{"formula": "a 4-atom Pd cluster on Rh(111)", "case": "lowest heaped or upright form", "xc": "PBEsol", "shortest Pd-Pd distance in the cluster [Å]": 2.57, "shortest distance to a surface Rh atom [Å]": 2.58, "qB(cluster) [e]": -0.10, "net spin magnetisation of the cluster by Hirshfeld partitioning [μ_B]": 0.0, "cluster adhesion energy referenced to the unrelaxed gas-phase cluster in its supported shape (positive means bound) [eV]": 7.42}